Computed values

formula  symmetry  functional  result
Zr5Mn4Ir  P4/mmm  r2SCAN  real permittivity ε′ at 633 nm -4.9; imaginary relative permittivity (2nk) at 633 nm 32
triclinic Sr5Ti5O13  P-1, triclinic  r2SCAN+U  conduction-band effective mass 1.20 m_0
Sr2Ag3GaGe4  P-4m2  r2SCAN  nearest-neighbour bond length d(Ag–Ge) 2.58 Å; nearest-neighbour bond length d(Ga–Ge) 2.67 Å; nearest-neighbour bond length d(Sr–Ag) 3.32 Å
monoclinic Cs3Ce2PuSe6  C2/m, monoclinic  r2SCAN+rVV10 shifted to the HSE06 gap  static refractive index n(0) 2.09; electronic dielectric constant 4.37; 589 nm refractive index 2.16; double refraction at long wavelengths 0.103; double refraction for 589 nm light 0.132; lowest photon energy with direct absorption coefficient α_dir ≥ 1 μm⁻¹ 2.66 eV
ThRuGa2  P21/m  r2SCAN  N(EF) including spin-orbit coupling 0.41 per eV per atom
orthorhombic ordered Cs0.75K0.25Cl  Cmmm, orthorhombic  r2SCAN + spin-orbit coupling  valence-band spin splitting 0.00 meV; coefficient α of the SOC-induced valence-band spin splitting 0.00 eV Å; conduction band spin-splitting energy 0.00 meV; coefficient α of the linear-in-k spin splitting in the conduction band 0.00 eV Å
triclinic RbNpH2Cl8  P-1, triclinic  r2SCAN+rVV10  volume per atom 28.0 Å³ per atom
La5Ag4Au  P4/mmm  r2SCAN  heat of formation -0.38 eV atom⁻¹
Na5InS4  P21/m  r2SCAN  ∂Eg/∂p 18.6 meV/GPa; calculated band gap volume deformation potential -0.47 eV; calculated logarithmic volume derivative of the minimum direct bandgap -0.47 eV; bulk modulus under hydrostatic loading 25.5 GPa
monoclinic Ag4Au2Bi3  C2/m, monoclinic  r2SCAN  N_4d(EF) of Ag in states/(eV·Ag atom) 0.055; N_5d(EF) of Au in states/(eV·Au atom) 0.088; N_6s(EF) of Bi in states/(eV·Bi atom) 0.021; N_6p(EF) of Bi in states/(eV·Bi atom) 0.65
rhombohedral MnCr3Te8  R-3m, rhombohedral  r2SCAN+rVV10  EFG Vzz (Mn) -0.64 ×10²¹ V/m²; manganese electric field gradient (EFG) asymmetry parameter 0.01; Mn quadrupolar coupling constant CQ (absolute value) 5.11 MHz; highest ν_NQR(Mn) 1.53 MHz; EFG Vzz (Cr) -0.57 ×10²¹ V/m²; chromium electric field gradient (EFG) asymmetry parameter 0.07
monoclinic C8H13N3O5  P2_1, monoclinic  r2SCAN+rVV10  E_above_hull 217 meV/atom; cohesive energy 4.58 eV atom⁻¹; density 1.58 g/cm3